At the TASK level, Cu on In's site near the interface of amorphous HfO2 on amorphous In3GaZn2O8 (0.6 Å into the amorphous In3GaZn2O8 from interface 2, at a site bonded to 6 O) (remark: one site in one model; the glass itself may hold the carrier; not converged with the cell's size) shows a thermodynamic transition level ε(0/-1) relative to the valence band maximum of amorphous In₃GaZn₂O₈ of 0.86 eV.